Calculations on an O atom (neighbours Ga at 1.92 Å (which has 5 O), Zn at 1.97 Å (5 O), Zn at 1.98 Å (4 O), Zn at 2.08 Å (4 O)) in amorphous indium gallium zinc oxide with an atomic ratio of In:Ga:Zn = 1:3:6 (pristine, quenched model 5) with DFT (r2SCAN) (remark: not checked against measurements; a learned potential made the glass) yield an initial-state O 1s binding-energy shift (relative to its element's mean in the defect-free film) of -0.11 eV. Calculations on MgZnO₂ (Pmc21) with 6.25% of the O sites occupied by F (2.6×10²¹ cm⁻³) (ordered alloy, periodic array of neutral dopants, site beside 2 Mg and 2 Zn, at the undoped r2SCAN lattice, site symmetry m, no spin-orbit coupling) with HSE06 on r2SCAN geometries (remark: this method missed its lab check; another form is close in energy, and other methods may prefer it) yield a theoretical change in the band gap (undoped host with as many electrons in jellium) of -0.304 eV, a rise of the absorption edge (undoped host with as many electrons in jellium) of 1.417 eV, an optical effective mass (undoped host with as many electrons in jellium) of 0.547 m_e and a unscreened plasma energy (undoped host with as many electrons in jellium) of 2.58 eV. With transition-state theory with Eckart tunneling on PBE0-D3(BJ)//ωB97X-D3(BJ), we obtain for the gas-phase conversion of Ti(NH₂)₃F to Ti(NH₂)₄ via protonolysis by NH₃ with release of HF (remark: the same calculation in ωB97M-V missed its lab check on rates) a log10 of the rate constant in cm³ molecule⁻¹ s⁻¹ (100 °C, high-pressure limit) of -25.5, a log10 of the rate constant in cm³ molecule⁻¹ s⁻¹ (200 °C, high-pressure limit) of -22.1, a log10 of the rate constant in cm³ molecule⁻¹ s⁻¹ (300 °C, high-pressure limit) of -20.3 and a log10 of the rate constant in cm³ molecule⁻¹ s⁻¹ (400 °C, high-pressure limit) of -19.2. With harmonic transition-state theory on r2SCAN+rVV10//rev-vdW-DF2, we obtain for the reaction (CH3)2NNH2* → N(CH3)2* + NH2* on Rh(111) precovered with 1.3 hfac per nm² (1.57 nm² cell, hfac: hexafluoroacetylacetonate) (remark: the same calculation in rev-vdW-DF2 missed its lab check on clean surfaces' barriers; the slab's lower magnetic state isn't used; may be too fast, as any rise to the separated fragments isn't counted) a log10 of the forward rate constant in s⁻¹ (200 °C) of 7.8, a log10 of the forward rate constant in s⁻¹ (300 °C) of 8.9 and a log10 of the forward rate constant in s⁻¹ (400 °C) of 9.8. Calculations on O_i in a-In-Ga-Zn-O (In:Ga:Zn = 3:1:2) (mean across sites) with DD-PBE0 (remark: a learned potential made the glass; not checked against measurements; it may sooner change its charge at some sites; a lower hop is often missed; the sites that gave a value needn't be typical) yield a lowest single-hop barrier (charge -2, the spare oxide ion moves on) of 0.64 eV. With r2SCAN on r2SCAN+rVV10 geometries, we obtain for N-doped 2H-MoSe₂ (P63/mmc) with 1% of Se sites substituted (3.2×10²⁰ cm⁻³) (layered bulk, periodic dopants (q = 0), undoped r2SCAN+rVV10 cell, w/o SOC) (remark: not checked against measurements; its carriers are neither clearly free nor bound; the valence band edge is ill-defined) a shift on doping of the lowest level into which the valence band edge splits (minority spin) of -0.233 eV, a spectral weight of the lowest level into which the valence band edge splits (minority spin) of 38 %, a shift on doping of the second-lowest level into which the valence band edge splits (minority spin) of 0.197 eV and a spectral weight of the second-lowest level into which the valence band edge splits (minority spin) of 60 %. With HSE06 ΔSCF, we obtain for an O atom (bonded to 1 Si at 1.60 Å and 1 Hf at 2.04 Å with an angle of 124°; 2.7 Å from the defect's centre; 0.5 Å into the amorphous SiO2 from the SiO2/HfO2 interface nearest the channel's upper face) at interstitial O (charge -2; 3.1 Å into the amorphous SiO2 from the SiO2/HfO2 interface nearest the channel's upper face) in a stack of HfO2/SiO2 on Si(001) (remark: atoms' shifts narrowly missed their lab check; one small model of the interface; includes a wider rearrangement of the stack; atoms move off their sites) a core-level O 1s binding-energy shift (relative to the mean line inside the amorphous SiO2 on the channel's upper face without the defect) of -2.02 eV. With rev-vdW-DF2, we obtain for the transition state for diffusion of F into the Si-terminated hexagonal MoSi2(10-11) surface (weakest-bound atom of a 9.8 atoms/nm² F adlayer (7 per supercell), between its preferred adsorption site and its preferred subsurface site in the top 2.15 Å, others still adsorbed) (remark: a whole plane shifted sideways, so it may depend on the slab's size; the saddle leads to a state with another adatom moved) a height of F above the clean surface's top atoms of -1.40 Å, a distance from F to the nearest Si of 1.80 Å, a distance from F to the nearest other F of the layer of 4.22 Å and a Bader charge of F of -0.93 e. With PBEsol on HSE06 geometries, we obtain for an aluminum-for-yttrium substitution in bixbyite yttrium sesquioxide (charge +1, spin 1/2, on the Y site with 6 O at a mean 2.28 Å, about C1 symmetry, nucleus: Y with 6 O at 2.23 to 2.40 Å, 2.34 Å from the atom with the most spin) (remark: the isotropic part lacks core polarization) an isotropic ⁸⁹Y hyperfine coupling a of 4.02 MHz and an axial ⁸⁹Y hyperfine coupling b (A∥ = a + 2b) of -0.08 MHz. Calculations on the aqueous cleavage of the Si-O bond of Si(CH3)(OH)2-OSiH3 (a cluster model of a low-k organosilicate) by water (2 further explicit waters, in pure water, associative path) with ωB97M-V/SMD//B3LYP-D4 (remark: this method missed its lab check) yield an electronic energy of the reactant complex relative to the separated reactants of -42.1 kJ/mol, an electronic energy of the first transition state relative to the separated reactants (Si-O forms and 2 H transfers) of 51.5 kJ/mol, an electronic energy of the first intermediate relative to the separated reactants (adduct) of 49.9 kJ/mol, an electronic energy of the second transition state relative to the separated reactants (H transfer) of 50.4 kJ/mol, an electronic energy of the second intermediate relative to the separated reactants (adduct) of 10.7 kJ/mol and an electronic energy of the third transition state relative to the separated reactants (Si-O breaks and 3 H transfers) of 54.5 kJ/mol. Calculations on an Rh atom inserted into amorphous La₂O₃ (charge state q = +3, electron chemical potential at midgap, average over the cells' most stable sites) with DD-PBE0 on r2SCAN geometries (remark: not checked against measurements; a learned potential made the glass; the glass settled further in some cells) yield a solution energy (against a free Rh atom) of -2.38 eV. Calculations on an In atom (bonded to 5 O at 2.06 to 2.31 Å; 2.4 Å from the defect's centre; 4.5 Å into the amorphous InGaZnO4 from the interface) at C on O's site with added H (charge +7; 4.5 Å into the amorphous InGaZnO4 from the interface) in a stack of amorphous SiO2 on amorphous InGaZnO4 with HSE06 ΔSCF (remark: atoms' shifts narrowly missed their lab check; one small model of the interface; includes a wider rearrangement of the stack; an unsure alignment; atoms move off their sites) yield a core-level In 3d binding-energy shift (relative to the mean line inside the amorphous InGaZnO4 without the defect) of 1.09 eV. With LAK on r2SCAN geometries, we obtain for an O atom (bonded to 4 In at 2.07 to 2.36 Å) in amorphous indium gallium zinc oxide with an atomic ratio of In:Ga:Zn = 4:1:1 (pristine, quenched model 5) (remark: such values missed their lab check; a learned potential made the glass) a quadrupole coupling C_Q of ¹⁷O of 2.76 MHz. Calculations on a complex of a tantalum-for-hafnium substitution and interstitial nitrogen in monoclinic hafnium(IV) oxide (charge +1, spin 1/2, about C1 symmetry, nucleus: O with 1 Ta at 2.00 Å and 2 Hf at 2.09 to 2.14 Å, 2.93 Å from the atom with the most spin) with PBEsol on HSE06 geometries (remark: this charge is never the stable one) yield an isotropic ¹⁷O hyperfine coupling a of -4.56 MHz, an axial ¹⁷O hyperfine coupling b (A∥ = a + 2b) of -4.15 MHz and a net spin on the atom (in its Voronoi cell) of 0.023 electrons. Calculations on a selenium-for-oxygen substitution in monoclinic zirconium(IV) oxide (O site, CN = 3 (Zr), d_avg = 2.09 Å, M = 1 μB (q = +1), 0 μB (q = 0)) with hybrid DFT (HSE06) (remark: it has rearranged away from the named sites; one charge is never the lowest (negative U); the host also self-traps holes; such energies were too low in their lab check) yield a vertical emission energy if radiative (hole capture at charge 0) of 1.02 eV and a vertical photoionization energy (hole release from charge +1) of 3.26 eV. With r2SCAN molecular dynamics, we obtain for one impact of a neutral 50 eV Ar atom on CH₃-terminated Si(111) (vertical incidence, aimed 0.1 Å from the highest Si, line passing 0.96 Å from an H at z = +2.3 Å and 0.99 Å from an H at z = +2.3 Å (z up from the top), slab 0 K) (remark: not checked against measurements; a longer run might end differently; one trajectory, not a mean) a relaxed depth of the Ar that stays (below the host's highest atom, negative above it) of -3.5 Å, a distance from the Ar that stays to the nearest H atom (after relaxing) of 2.87 Å, a number of the slab's bonds left broken (between the atoms that remain, after relaxing) of 10 and a number of new bonds in the slab (between the atoms that remain, after relaxing) of 12. With hybrid DFT (HSE06), we obtain for an iridium-for-aluminum substitution in w-aluminium nitride (net magnetization 2 μB (q = 0), 3 μB (q = -1)) (remark: such values missed their lab check) an emission width at 0 K (electron capture at charge 0) of 0.45 eV and an emission width at 0 K (hole capture at charge -1) of 0.43 eV. With ωB97X-D3(BJ), we obtain for the transition state of the gas-phase protolysis SiCl(CH3)3 + CH3C(O)OH → SiCl(CH3)2(OC(CH3)(O)) + CH4 (singlet path) a magnitude of the imaginary frequency of 1121 cm-1 and a total Hirshfeld charge on the first reactant's atoms of 0.01 e. With DFT (r2SCAN), we obtain for a Ga atom (with a share of the trapped electrons; neighbours O at 1.85, 1.88 and 1.95 Å; nearest metal Zn at 2.50 Å; 1.69 Å from the defect) at an O vacancy with one H 2.2 Å away (charge -1; as H on metal; the missing O was bonded to 1 Ga and 2 Zn; the metals nearest to the vacant site are Zn at 1.6 Å, Ga at 1.7 Å, Zn at 1.7 Å, Zn at 2.7 Å and Zn at 3.3 Å) in amorphous InGaZnO₄ (a-InGaZnO₄) (remark: a learned potential made the glass; it may ionize in a larger cell; metals trap two of the electrons, and in HSE06 such forms are almost never as stable as charge +1) a gain of s electrons in the atom's sphere (relative to the same atom without the defect) of 0.10. Calculations on an O atom (bonded to 4 In; 3.80 Å from the defect) at interstitial H (charge +1; as a hydroxyl; nearest metals In at 2.6 Å, In at 2.6 Å, In at 2.9 Å, In at 3.4 Å and In at 3.5 Å) in amorphous indium zinc oxide with an atomic In:Zn ratio of 2:1 with DFT (r2SCAN) (remark: such values missed their lab check; a learned potential made the glass) yield a quadrupole coupling C_Q of ¹⁷O of -0.56 MHz and a field-gradient asymmetry η of 0.36. With HSE06 on r2SCAN geometries, we obtain for an O atom (bonded to 3 In and 1 Zn; 3.86 Å from the defect) at an O vacancy (charge 0; the missing O was bonded to 2 In and 2 Zn; nearest metals In at 1.3 Å, Zn at 2.1 Å, In at 2.4 Å, Zn at 3.1 Å and Zn at 3.1 Å) in amorphous In-Ga-Zn oxide (In:Ga:Zn = 2:1:3) (remark: such values missed their lab check; a learned potential made the glass) a quadrupole coupling C_Q of ¹⁷O of 3.69 MHz. Calculations on the band of the bend of CH bonded to two C and Ru (mixed with the C-C stretch of CH bonded to two C and Ru; the 4th highest in wavenumber of 7 such; 2 modes per cell) at the reacting site after the step Ru(chd)(CO)3 → Ru(chd)(CO)2* + CO (chd = 1,3-cyclohexadiene) on hydroxylated alpha-Al₂O₃ (0001) carrying 15.3 × 10¹⁴ bridging OH/cm² (1.4 nm² supercell) with r2SCAN+rVV10 (remark: not checked against measurements; the product may have lower forms) yield an infrared intensity (per cell, field normal to the surface) of 6.9 km/mol. Calculations on Cd-substituted GaAlAs₂ (P-4m2, 3.12% of Al atoms replaced, dopant density 3.4×10²⁰ cm⁻³) (long-range-ordered alloy, regularly spaced neutral dopants, constrained to the pristine r2SCAN cell, no SO coupling) with DFT (r2SCAN) (remark: the same calculation in HSE06 missed its lab check) yield a rise of the absorption edge of 0.075 eV, an optical effective mass of the holes of 0.524 m_e and a unscreened plasma energy of 0.949 eV. Calculations on an ordered monolayer of the sulfonic acid C4H10O3S (R-SO3H → RSO3* + H*, R = butyl, H* on a surface anion) on bare β-Ga2O3(010) (2.91 molecules per nm², 2 per cell) with BEEF-vdW on rev-vdW-DF2 geometries (remark: not checked against measurements; the uncoated surface has a lower, rebuilt form) yield a reaction energy per molecule (from the uncoated surface and the gas, negative if favourable) of -2.77 eV. Calculations on the reaction Ni(CH2CHCH2)Cp(g) → Ni(s) + CpH(g) + 1/2 CH2CHCHCH2(g) + 1/2 C2H2(g) with r2SCAN+rVV10//rev-vdW-DF2 (remark: this method missed its lab check, putting depositions too far uphill) yield an electronic reaction energy of 0.98 eV, a reaction free energy with each gas at 1 bar (200 °C) of 0.15 eV, a reaction free energy with each gas at 1 bar (300 °C) of -0.01 eV and a reaction free energy with each gas at 1 bar (400 °C) of -0.17 eV. With RPBE on rescaled r2SCAN geometries, we obtain for the Cu_Al + B_i defect complex in Al (aluminium) in Fm3̄m (108 atoms in the defect-free supercell) (remark: not checked against measurements; may not be converged with the k-mesh; only an order of magnitude, with no vibrational entropy) a log10 of the equilibrium pairing constant (the pairs' concentration over the product of the lone atoms', all per host atom, in dilute solution at 100 °C) of 1.8. Calculations on a ruthenium-for-silicon substitution in 3C-carborundum (3C polytype, charge +1, spin 1/2, about D2d symmetry, nucleus: Si with 4 C at 1.88 to 1.90 Å, 3.12 Å from the atom with the most spin, mean of 8 alike) with DD-PBE0 on HSE06 geometries yield a net spin on the atom (in its Voronoi cell) of 0.005 electrons. With a mean-field microkinetic model on RPBE//rev-vdW-DF2 (worse than guessing on published processes), we obtain for the Ir(acac)(CO)₂/NH₃ thermal ALD process for Ir on Ir(100) (doses: 10 Pa for 2 s then 100 Pa for 10 s, with 5 s purges, acac: acetylacetonate) (remark: this model missed its lab check; the model has no sink for the precursor's carbon, so any that stays limits growth; saturation is unsure, as dense layers rebuild the surface; no growth of Ir, with solid C favoured; that may be false, as this functional puts deposition too far uphill) a net Ir growth per cycle (100 °C) of 0.00 atoms/nm², a net Ir growth per cycle (200 °C) of 0.00 atoms/nm², a net Ir growth per cycle (300 °C) of 0.00 atoms/nm² and a net Ir growth per cycle (400 °C) of 0.056 atoms/nm². With r2SCAN-D4//ωB97X-D3(BJ), we obtain for the gas-phase protolysis Rh(Me-amd)(CO)2 + N2H4 → Rh(NH2NH)(CO)2 + HMe-amd (HMe-amd: N,N'-dimethylacetamidine, Me-amd: N,N'-dimethylacetamidinate) (remark: the same calculation in ωB97M-V missed its lab check on activation energies; the saddle lies below the separated products) an activation enthalpy at 298 K (from separated reactants, singlet path) of -37.5 kJ/mol. Calculations on a complex of a calcium-for-gallium substitution and a phosphorus-for-nitrogen substitution in wurtzite gallium mononitride in P6₃mc (net spin moment: 0 μB for charge +1, 1 μB for charge 0, metastable defect configuration for charge 0) with HISS (remark: a lower electronic state was found; such values missed their lab check) yield a relaxation energy (charge +1, from the geometry of charge 0) of 2.02 eV and a relaxation energy (charge 0, from the geometry of charge +1) of 2.53 eV. Calculations on the reaction O-H* + SnBr4 → O-SnBr3* + HBr (first ligand exchange) on wurtzite ZnO(0001) with a bridging hydroxyl coverage of 5.6 OH/nm² (surface cell area 1.08 nm²) with HSE06-D3(BJ)//r2SCAN+rVV10 (remark: r2SCAN+rVV10 missed its lab check on barriers; a higher saddle may lie on the way; the path ends above the lowest product, and the step's own rise may be far lower; the polar slab has an unscreened field; the saddle covers only a later part of the step; the saddle may be that of another motion) yield an overall barrier (largest rise from any state to a later one, desorption included) of 2.87 eV. With RPBE//r2SCAN+rVV10, we obtain for the reaction W(CO)5* → W(CO)4* + CO* (further dissociation; following W(CO)6 → W(CO)5* + CO*; the grafted W is bonded to three Co of the surface) on bare Co(0001) facet (surface cell area 0.84 nm²) (remark: not checked against measurements; the initial surface has a lower form) a reaction energy of 0.17 eV and a reaction energy (to the product, at the best site found) of -0.10 eV.